compound & case & method & remark & mean Na–N distance (defect Na to 4 N neighbours) [angstrom] \\
\hline
gallium nitride (GaN) & Na$_{Ga}$ defect, charge state +1, C_3v symmetry & PBEsol at r2SCAN's lattice & the ground state's spin is unsure & 2.224 \\